Calculated properties

PBE0-D3(BJ)/SMD//B3LYP-D4 run on aqueous cleavage of the Ge-Ge bond of GeH(OH)₂-GeH₃ (a cluster model of germanium) by acid hydrolysis with H₃O⁺, reactants plus 3 explicit H2O, etchant conc. 1 M, direct non-adduct route (remark: this method missed its lab check; in ωB97M-V/SMD it lies below a neighboring minimum, so is no barrier from that side; probably too high, as the hydronium must stay beside the bond) finished: Gibbs free energy of TS2 (2 H transfers) relative to the separated reactants at 25 °C = 165.7 kJ mol⁻¹
ωB97M-V/C-PCM//B3LYP-D4 run on aqueous reaction of HF with the Si model cluster SiH₃-SiH₃ that cleaves its Si–Si bond, plus 4 explicit H2O, etchant conc. 1 M, proceeding associatively (remark: this method missed its lab check; a structure keeps a stray imaginary mode) finished: Gibbs free energy of TS2 (Si–Si cleavage and H transfer) relative to the separated reactants at 25 °C = 106.7 kJ mol⁻¹
DLPNO-CCSD(T)/CBS//B3LYP-D4 plus ωB97M-V/SMD solvation run on hydrolysis of the Si–N bond in the silicon nitride cluster model SiF₃-NHSiH₃ by water in aqueous solution, 4 additional explicit water molecules, pure water, associative mechanism (remark: this method missed its lab check; in ωB97M-V/SMD it lies below a neighboring minimum, so is no barrier from that side) finished: Gibbs free energy change from the isolated reactants to the second transition state (hydrogen transfer) at 25 °C = 21.5 kJ mol⁻¹
ωB97M-V/SMD//B3LYP-D4 run on HF₂⁻-mediated Si–Ge bond scission in the SiGe model cluster Si(SiH₃)₂(OH)-GeH₃ in water, plus 3 explicit H2O, etchant conc. 1 M, proceeding associatively (remark: this method missed its lab check; no saddle was found, so a constrained structure stands in for it; in ωB97M-V/SMD it lies below a neighboring minimum, so is no barrier from that side) finished: Gibbs free energy change ΔG on going from the separated reactants to the second TS (Si–Ge scission) at 25 °C = 42.0 kJ mol⁻¹
ωB97M-V/SMD//B3LYP-D4 run on B–O bond cleavage in B(OH)F-OSi(OH)₃ (a borosilicate glass cluster model) by H₂F₃⁻ in aqueous solution, plus 3 explicit H2O, etchant conc. 1 M, proceeding associatively (remark: this method missed its lab check; no saddle was found, so a constrained structure stands in for it) finished: ΔG(separated reactants → TS2) for B–O bond cleavage with 2 transfers of H at 25 °C = 12.4 kJ mol⁻¹
r²SCAN-D4/SMD//B3LYP-D4 run on aqueous reaction SiF₃-NHSiH₃ + NH₂O⁻ (Si–N scission, SiN_x cluster model), plus 3 explicit H2O, etchant conc. 1 M, proceeding associatively (remark: this method missed its lab check) finished: ΔG_TS2 relative to the free reactants (Si-O bond forming, T = 25 °C) = -16.2 kJ mol⁻¹
PBE0-D3(BJ)/SMD//B3LYP-D4 run on wet-etch step in which aqueous F⁻ breaks the Si-Br bond of Si(SiH₃)₃-Br (a model cluster for silicon previously etched with a halogen), plus 3 explicit H2O, etchant conc. 1 M, proceeding associatively (remark: this method missed its lab check; no saddle was found, so a constrained structure stands in for it) finished: Gibbs free energy change ΔG on going from the separated reactants to the second TS (Si–Br scission) at 25 °C = -22.9 kJ mol⁻¹
ωB97M-V/SMD//B3LYP-D4 run on aqueous oxidation of the Si-Si bond of Si(OH)3-SiH2CH3 (a cluster model of carbon-doped silicon) by peracetic acid, stepwise oxidation mechanism, 3 additional explicit waters, etchant concentration 1 mol/L (remark: this method missed its lab check; in ωB97M-V/SMD it lies below a neighboring minimum, so is no barrier from that side) finished: Gibbs free energy change from the isolated reactants to the second transition state (hydrogen transfer) at 25 °C = 57.4 kJ mol⁻¹
r²SCAN-D4/SMD//B3LYP-D4 run on the aqueous cleavage of the Si-Si bond of SiF2-Si on an edge of a ten-atom cage cut from silicon and capped with H, as on a (100) face (a cluster model of silicon) by HF2⁻ with NH4⁺, 3 further explicit waters, etchant at 1 mol/L, its parts already together, associative path (remark: this method missed its lab check; no saddle was found, so a constrained structure stands in for it) finished: G(TS2) − G(separated reactants) for the Si–Si bond-breaking step at 25 °C = 50.4 kJ mol⁻¹
ωB97M-V/SMD//B3LYP-D4 run on aqueous cleavage of the Si-O bond of SiH(SiH3)2-OH (a cluster model of silicon) by F⁻, plus 3 explicit H2O, etchant conc. 1 M, proceeding associatively (remark: this method missed its lab check; in ωB97M-V/SMD it lies below a neighboring minimum, so is no barrier from that side) finished: ΔG(separated reactants → TS2) for Si–O bond cleavage with 2 transfers of H at 25 °C = 81.2 kJ mol⁻¹
PBE0-D3(BJ)/SMD//B3LYP-D4 run on oxidation of the Si-Si bond in the silicon cluster model SiF₃-SiH₃ by aqueous H₂O₂/NH₃, stepwise oxidation mechanism, with 3 additional explicit waters, etchant as a preformed complex at 1 M (remark: this method missed its lab check; in ωB97M-V/SMD it lies below a neighboring minimum, so is no barrier from that side) finished: Gibbs free energy change from the isolated reactants to the second transition state (hydrogen transfer) at 25 °C = 25.6 kJ mol⁻¹
PBE0-D3(BJ)/SMD//B3LYP-D4 run on GeH₂(OH)-SeGeH₃ + Br₂ reaction in water (Ge–Se bond oxidation, cluster model of GeSe), stepwise oxidation mechanism, 3 additional explicit waters, etchant concentration 1 mol/L (remark: this method missed its lab check; no saddle was found, so a constrained structure stands in for it) finished: Gibbs energy of the second transition state relative to the separated reactants (Ge-O forms, Ge-Se breaks and Br-Br breaks, 25 °C) = -16.5 kJ/mol
r²SCAN-D4/SMD//B3LYP-D4 run on aqueous cleavage of the Si-O bond of Si(C(CH3)3)(OH)2-OSiH3 (a cluster model of a low-k film or a silane's monolayer) by water (helped by H3PO4), plus 3 explicit H2O, etchant conc. 1 M, proceeding associatively (remark: this method missed its lab check; in ωB97M-V/SMD it lies below a neighboring minimum, so is no barrier from that side; a structure keeps a stray imaginary mode) finished: ΔG‡ of the second TS (Si–O scission with H transfer, 25 °C) measured from the separated reactants = 106.0 kJ mol⁻¹
ωB97M-V/C-PCM//B3LYP-D4 run on W-N bond breaking by aqueous HF etchant on surface-oxidized W nitride (surface cluster model WO₂(OH)-NHWO₂OH), extra explicit waters: 3, etchant: 1 M, path: new group binds to the metal first (remark: this method missed its lab check; in ωB97M-V/SMD it lies below a neighboring minimum, so is no barrier from that side; includes the metal's uptake of water; the metal may hold too few waters; forms with a further bridge, which can be much lower, were left out) finished: ΔG‡ of the second TS (W–N scission with H transfer, 25 °C) measured from the separated reactants = -63.9 kJ mol⁻¹